Computed values

* YBiMg2O6 (R3): HSE06 hybrid DFT computed smallest direct band-gap energy E_g,dir 3.51 eV, computed energy gap including spin-orbit interaction 3.43 eV, computed smallest same-k valence-to-conduction gap with SOC 3.53 eV
* triclinic antimony trisulfide (P-1, No. 2): HSE06 hybrid DFT computed smallest direct band-gap energy E_g,dir 2.75 eV, computed energy gap including spin-orbit interaction 2.41 eV, computed smallest same-k valence-to-conduction gap with SOC 2.71 eV [expt.: Sb2S3 (Pnma): smallest direct gap = 1.72 eV (single crystal, optical absorption); Sb2S3 (stibnite, Pnma): band gap = 1.72 eV]